| Crystal | Symmetry | System | Method | Remark | Result |
|---|---|---|---|---|---|
| β-Si3N4 | - | nitrogen-on-silicon antisite, overall spin moment 1 μB when the defect charge is -4, 0 μB when it is -5 | DFT (r2SCAN) | one charge is never the lowest (negative U); the same atoms are lower as another defect; an unsure charge correction | ΔQ (-4/-5) 3.37 amu^½ Å; largest shift in atomic position between the relaxed -4 and -5 charge states 0.57 Å |
| monoclinic HfO2 | P21/c | interstitial Ag, net spin 1 μB at charge +2 and 0 μB at charge +1 | hybrid DFT (HSE06) | - | ΔQ (+2/+1) 8.50 amu^½ Å; largest shift in atomic position between the relaxed +2 and +1 charge states 0.73 Å |